DFT results

At the DFT (r2SCAN) level, the (010) surface of Ru3Co2Ni2 (Cm) (3.9 Å film) (remark: doubtful) shows a work function φ of 4.3 eV. According to DFT-PBEsol, Te(311) surface (#221) (9.5 Å slab) has a work function φ of 4.8 eV. Measurements on Te (P3121) find a work function of 4.73 eV (thermal work function).